Computed values

VNb2 [Cmmm] was studied in hybrid DFT (HSE06), where its electronic DOS in a window of about ±0.2 eV centered on the Fermi energy equals 1.213 states/eV per atom.

YAu2Si2 [I4/mmm] was studied in MS2, where its electronic DOS in a window of about ±0.2 eV centered on the Fermi energy equals 0.227 states/eV per atom.

CuIr3 [Cmmm] (+2.4% uniaxial strain along [100], other dimensions held) was studied in DFT (r2SCAN), where its electronic DOS in a window of about ±0.2 eV centered on the Fermi energy equals 1.516 states/eV per atom, its Fermi-surface average of vF equals 3.178 10⁵ m/s, its E_strained − E_unstrained equals 11.13 meV/atom and its uniaxial stress (+ tensile, − compressive) equals 10.57 GPa.

Ta3Sn [Pm-3n] (-3.6% biaxial strain in the (001) plane) was studied in DFT-PBEsol, where its electronic DOS in a window of about ±0.2 eV centered on the Fermi energy equals 0.960 states/eV per atom, its E_strained − E_unstrained equals 54.44 meV/atom and its average in-plane stress (tensile positive) equals -15.09 GPa.

Ta2NbWCu2 [Cmmm] (on the lattice of Ta2NbWRu2) was studied in DFT-PBEsol, where its electronic DOS in a window of about ±0.2 eV centered on the Fermi energy equals 0.627 states/eV per atom, its direction-averaged ωp equals 3.931 eV and its ρ × λ (directional average) equals 13.24 10⁻¹⁶ Ω m².

Within HSE12s, HgSbP [Cm] (+1.6% uniaxial strain along [010], other dimensions held) is found to have an electronic DOS in a window of about ±0.2 eV centered on the Fermi energy of 0.063 states/eV per atom.

Zr4PtGe [I422] was studied in DFT (r2SCAN), where its electronic DOS in a window of about ±0.2 eV centered on the Fermi energy equals 1.022 states/eV per atom, its direction-averaged ωp equals 3.034 eV, its Drude ħω_p (ab-plane component) equals 2.900 eV, its ħω_p,c equals 3.286 eV, its ρ × λ (directional average) equals 16.29 10⁻¹⁶ Ω m² and its in-plane ρ0 × λ (⊥ c) equals 16.70 10⁻¹⁶ Ω m².

Within MS0, CaGe2Si2 [P63/mmc] (remark: doubtful) is found to have an electronic DOS in a window of about ±0.2 eV centered on the Fermi energy of 0.280 states/eV per atom.